Calculated properties

Compound	Space group	Case	Method	Result
(001)-oriented ZrSnS<sub>3</sub> surface	Pnma, #62	top layer S, then Sn	r²SCAN+rVV10	γ<sub>surf</sub> 0.23 J/m2
diamond-cubic Ge	Fd-3m	Si on Ge's site next to interstitial H	r2SCAN meta-GGA	trap level E<sub>t</sub> − E<sub>v</sub> (+1/−1) 0.11 eV